First-principles data

ordered CuS0.75Se0.25 (No. 156) was studied in PET-OMAD-S (machine-learned potential), where its second-order elastic constant C44 equals 14.92 GPa.